Simulation summary

PBE gives CdHgSe2 (P-4m2) (remark: doubtful) an isotropic shear modulus μ (Hill approximation) of 13.16 GPa, a VRH Young's modulus of 35.88 GPa, a single-crystal elastic constant C11 of 66.12 GPa, a single-crystal elastic constant C12 of 26.69 GPa, a single-crystal elastic constant C13 of 38.63 GPa and a single-crystal elastic constant C33 of 52.98 GPa.
SevenNet-0 (machine-learned potential) gives Ge4S5Se3 (Cm) an isotropic shear modulus μ (Hill approximation) of 20.08 GPa, a VRH Young's modulus of 51.04 GPa, a ν_VRH of 0.271, a polycrystalline longitudinal sound velocity of 3.813 km s⁻¹, an isotropic aggregate V_S of 2.138 km s⁻¹ and an elastic Debye temperature θ_D of 254.1 K.
LDA gives TaAs (tantalum arsenide) (I4_1md) an isotropic shear modulus μ (Hill approximation) of 102.3 GPa, a VRH Young's modulus of 262.1 GPa, a single-crystal elastic constant C11 of 321.5 GPa, a single-crystal elastic constant C12 of 176.7 GPa, a single-crystal elastic constant C13 of 136.6 GPa and a single-crystal elastic constant C33 of 267.9 GPa.
PBE+D3(BJ) predicts that Al4TeSe2S (P3m1) (on the lattice of Ga4TeSe2S) has an isotropic shear modulus μ (Hill approximation) of 20.70 GPa, a VRH Young's modulus of 51.62 GPa, a single-crystal elastic constant C11 of 86.38 GPa, a single-crystal elastic constant C12 of 23.79 GPa and a single-crystal elastic constant C13 of 14.51 GPa.
PBE gives pyrite-type CdS2 (Pa-3) an isotropic shear modulus μ (Hill approximation) of 21.70 GPa, a VRH Young's modulus of 57.81 GPa, a single-crystal elastic constant C11 of 81.31 GPa, a single-crystal elastic constant C12 of 45.45 GPa and a single-crystal elastic constant C44 of 24.64 GPa.
EAM (force field) predicts that TaMo (Cmmm) has an isotropic shear modulus μ (Hill approximation) of 92.48 GPa, a VRH Young's modulus of 244.9 GPa, a ν_VRH of 0.324, a polycrystalline longitudinal sound velocity of 5.069 km s⁻¹, an isotropic aggregate V_S of 2.587 km s⁻¹ and an elastic Debye temperature θ_D of 338.0 K.
PET-OMat-S (machine-learned potential) gives Sr2MnVO6 (P4/mmm) an isotropic shear modulus μ (Hill approximation) of 79.86 GPa, a VRH Young's modulus of 197.9 GPa, a single-crystal elastic constant C11 of 262.4 GPa, a single-crystal elastic constant C12 of 89.28 GPa, a single-crystal elastic constant C13 of 86.05 GPa and a single-crystal elastic constant C33 of 141.6 GPa.
PBE predicts that Si (Ia-3) (remark: doubtful) has an isotropic shear modulus μ (Hill approximation) of 65.56 GPa, a VRH Young's modulus of 156.1 GPa, a ν_VRH of 0.191, a H_V (empirical estimate) of 9.899 GPa, a polycrystalline longitudinal sound velocity of 8.244 km s⁻¹ and an isotropic aggregate V_S of 5.097 km s⁻¹. Measurements on Si (Fd-3m) find a shear modulus of 68.1 GPa (isotropic-solid value) and a longitudinal speed of sound of 9.04 km/s. Measurements on Si (cubic, Fd-3m) find a transverse speed of sound of 5.344 km/s (0 K). Measurements on Si (diamond cubic, Fd-3m) find a Poisson's ratio of 0.28 (300 K, (100) orientation). Measurements on Si (diamond, Fd-3m) find a Young's modulus of 169 GPa (298 K, in the (111) plane) and a Knoop hardness of 1150 kgf/mm² (300 K).
MACE-MPA-0 (machine-learned potential) gives Ge7C (Amm2) an isotropic shear modulus μ (Hill approximation) of 31.30 GPa, a VRH Young's modulus of 81.86 GPa, a ν_VRH of 0.308, a H_V (empirical estimate) of 4.726 GPa, a polycrystalline longitudinal sound velocity of 4.589 km s⁻¹ and an isotropic aggregate V_S of 2.418 km s⁻¹.
LDA predicts that BP (R-3m) has an isotropic shear modulus μ (Hill approximation) of 163.3 GPa, a VRH Young's modulus of 372.4 GPa, a single-crystal elastic constant C11 of 416.7 GPa, a single-crystal elastic constant C12 of 70.96 GPa and a single-crystal elastic constant C13 of 40.31 GPa. As measured, BP (F-43m) has a shear modulus of 136 GPa and a Young's modulus of 324 GPa.
PET-OMat-S (machine-learned potential) gives CsFeTe2 (C2/c) an isotropic shear modulus μ (Hill approximation) of 3.87 GPa, a VRH Young's modulus of 10.22 GPa, a ν_VRH of 0.322, a polycrystalline longitudinal sound velocity of 1.772 km s⁻¹, an isotropic aggregate V_S of 0.908 km s⁻¹ and an elastic Debye temperature θ_D of 89.04 K.
PET-OMat-S+D3(BJ) (machine-learned potential) gives Cd2PI (R3m) an isotropic shear modulus μ (Hill approximation) of 7.52 GPa, a VRH Young's modulus of 20.77 GPa, a single-crystal elastic constant C11 of 65.13 GPa, a single-crystal elastic constant C12 of 36.34 GPa, a single-crystal elastic constant C13 of 11.25 GPa and a single-crystal elastic constant C33 of 36.87 GPa.
MACE-MPA-0 (machine-learned potential) gives Ca2ZrTiO4S2 (I4mm) an isotropic shear modulus μ (Hill approximation) of 41.26 GPa, a VRH Young's modulus of 106.9 GPa, a single-crystal elastic constant C11 of 194.3 GPa, a single-crystal elastic constant C12 of 47.04 GPa, a single-crystal elastic constant C13 of 56.68 GPa and a single-crystal elastic constant C33 of 102.8 GPa.
MACE-MPA-0 (machine-learned potential) gives BaCaNb2O6 (P4/mmm) an isotropic shear modulus μ (Hill approximation) of 63.42 GPa, a VRH Young's modulus of 169.2 GPa, a single-crystal elastic constant C11 of 321.3 GPa, a single-crystal elastic constant C12 of 102.3 GPa, a single-crystal elastic constant C13 of 90.40 GPa and a single-crystal elastic constant C33 of 321.5 GPa.
SevenNet-0 (machine-learned potential) gives HfMoN2 (P-6m2) an isotropic shear modulus μ (Hill approximation) of 78.30 GPa, a VRH Young's modulus of 214.3 GPa, a single-crystal elastic constant C11 of 340.5 GPa, a single-crystal elastic constant C12 of 195.9 GPa, a single-crystal elastic constant C13 of 239.5 GPa and a single-crystal elastic constant C33 of 479.4 GPa.
PBEsol gives MgSeO4 (magnesium selenate) (Cmcm) (on the lattice of MnSeO4) an isotropic shear modulus μ (Hill approximation) of 34.96 GPa, a VRH Young's modulus of 82.98 GPa, a ν_VRH of 0.187, a polycrystalline longitudinal sound velocity of 5.052 km s⁻¹ and an isotropic aggregate V_S of 3.135 km s⁻¹.
r²SCAN gives LiAlO2 (P41212) an isotropic shear modulus μ (Hill approximation) of 54.68 GPa, a VRH Young's modulus of 138.9 GPa, a single-crystal elastic constant C11 of 145.9 GPa, a single-crystal elastic constant C12 of 74.43 GPa and a single-crystal elastic constant C13 of 72.23 GPa.
MACE-MPA-0 (machine-learned potential) gives Mg2HgZnO4 (P4mm) an isotropic shear modulus μ (Hill approximation) of 38.75 GPa, a VRH Young's modulus of 104.7 GPa, a single-crystal elastic constant C11 of 260.2 GPa, a single-crystal elastic constant C12 of 49.13 GPa, a single-crystal elastic constant C13 of 93.22 GPa and a single-crystal elastic constant C33 of 116.5 GPa.
SevenNet-0+D3(BJ) (machine-learned potential) gives Li2HgGeO4 (C222_1) an isotropic shear modulus μ (Hill approximation) of 21.83 GPa, a VRH Young's modulus of 59.20 GPa, a ν_VRH of 0.356, a polycrystalline longitudinal sound velocity of 4.138 km s⁻¹, an isotropic aggregate V_S of 1.956 km s⁻¹ and an elastic Debye temperature θ_D of 280.3 K.
MACE-MPA-0 (machine-learned potential) predicts that Ni2AsSb (P-6m2) has an isotropic shear modulus μ (Hill approximation) of 49.33 GPa, a VRH Young's modulus of 129.9 GPa, a single-crystal elastic constant C11 of 187.7 GPa, a single-crystal elastic constant C12 of 104.6 GPa, a single-crystal elastic constant C13 of 73.93 GPa and a single-crystal elastic constant C33 of 183.9 GPa.
PET-OMat-S (machine-learned potential) gives Pt2Sn3 (P6_3/mmc) an isotropic shear modulus μ (Hill approximation) of 26.55 GPa, a VRH Young's modulus of 73.34 GPa, a single-crystal elastic constant C11 of 132.3 GPa, a single-crystal elastic constant C12 of 89.05 GPa, a single-crystal elastic constant C13 of 79.30 GPa and a single-crystal elastic constant C33 of 167.8 GPa.
SevenNet-0 (machine-learned potential) gives HgGeO3 (C2/m) (remark: doubtful: it relaxed to a cell whose proportions differ from the given one's by over 8%) an isotropic shear modulus μ (Hill approximation) of 29.47 GPa, a VRH Young's modulus of 80.52 GPa, a ν_VRH of 0.366, a polycrystalline longitudinal sound velocity of 4.116 km s⁻¹, an isotropic aggregate V_S of 1.893 km s⁻¹ and an elastic Debye temperature θ_D of 270.3 K.
r²SCAN predicts that Ge5C3 (P-43m) has an isotropic shear modulus μ (Hill approximation) of 107.5 GPa, a VRH Young's modulus of 255.6 GPa, a single-crystal elastic constant C11 of 246.7 GPa, a single-crystal elastic constant C12 of 81.93 GPa, a single-crystal elastic constant C44 of 128.4 GPa and a ν_VRH of 0.189.
PET-OMAD-S (machine-learned potential) gives VW3 (Cmmm) an isotropic shear modulus μ (Hill approximation) of 104.0 GPa, a VRH Young's modulus of 275.9 GPa, a ν_VRH of 0.326, a polycrystalline longitudinal sound velocity of 4.927 km s⁻¹, an isotropic aggregate V_S of 2.504 km s⁻¹ and an elastic Debye temperature θ_D of 338.2 K.
MACE-MPA-0 (machine-learned potential) gives Li2TaAsO6 (R3) an isotropic shear modulus μ (Hill approximation) of 110.0 GPa, a VRH Young's modulus of 264.2 GPa, a single-crystal elastic constant C11 of 275.1 GPa, a single-crystal elastic constant C12 of 50.87 GPa, a single-crystal elastic constant C13 of 96.29 GPa and a single-crystal elastic constant C33 of 294.0 GPa.
MACE-MPA-0 (machine-learned potential) predicts that Ge2Si3C3Sn2 (R3m) has an isotropic shear modulus μ (Hill approximation) of 19.30 GPa, a VRH Young's modulus of 53.32 GPa, a single-crystal elastic constant C11 of 131.1 GPa, a single-crystal elastic constant C12 of 51.49 GPa, a single-crystal elastic constant C13 of 52.91 GPa and a single-crystal elastic constant C33 of 101.5 GPa.
PET-MAD-S 1.6 (machine-learned potential) predicts that BaIn2P2 (P63/mmc) has an isotropic shear modulus μ (Hill approximation) of 31.53 GPa, a VRH Young's modulus of 78.61 GPa, a single-crystal elastic constant C11 of 92.00 GPa, a single-crystal elastic constant C12 of 29.25 GPa, a single-crystal elastic constant C13 of 30.62 GPa and a single-crystal elastic constant C33 of 100.7 GPa.
rigid-ion Morse (force field) gives Ba2SnZrO6 (P4/mmm) an isotropic shear modulus μ (Hill approximation) of 97.80 GPa, a VRH Young's modulus of 245.3 GPa, a single-crystal elastic constant C11 of 292.9 GPa, a single-crystal elastic constant C12 of 112.6 GPa, a single-crystal elastic constant C13 of 89.92 GPa and a single-crystal elastic constant C33 of 324.2 GPa.
MACE-MPA-0 (machine-learned potential) gives IrCuAl (P3m1) an isotropic shear modulus μ (Hill approximation) of 67.22 GPa, a VRH Young's modulus of 178.2 GPa, a single-crystal elastic constant C11 of 255.4 GPa, a single-crystal elastic constant C12 of 114.7 GPa, a single-crystal elastic constant C13 of 120.4 GPa and a single-crystal elastic constant C33 of 313.9 GPa.
SevenNet-l3i5 (machine-learned potential) gives NbBiO5 (Cc) an isotropic shear modulus μ (Hill approximation) of 46.93 GPa, a VRH Young's modulus of 119.0 GPa, a ν_VRH of 0.268, a polycrystalline longitudinal sound velocity of 4.707 km s⁻¹, an isotropic aggregate V_S of 2.649 km s⁻¹ and an elastic Debye temperature θ_D of 368.1 K.
PBE+D3 gives wurtzite GaSb (P63mc) an isotropic shear modulus μ (Hill approximation) of 29.26 GPa, a VRH Young's modulus of 73.26 GPa, a single-crystal elastic constant C11 of 92.10 GPa, a single-crystal elastic constant C12 of 32.34 GPa, a single-crystal elastic constant C13 of 21.28 GPa and a single-crystal elastic constant C33 of 109.0 GPa. In the lab, GaSb (sphalerite, F-43m) shows a Young's modulus of 76 GPa. In the lab, GaSb (zincblende, F-43m) shows a shear modulus of 35.4 GPa (isotropic polycrystal average).
SevenNet-0 (machine-learned potential) gives InLiO (P4/mmm) an isotropic shear modulus μ (Hill approximation) of 28.73 GPa, a VRH Young's modulus of 74.56 GPa, a single-crystal elastic constant C11 of 127.5 GPa, a single-crystal elastic constant C12 of 33.17 GPa, a single-crystal elastic constant C13 of 1.81 GPa and a single-crystal elastic constant C33 of 233.6 GPa.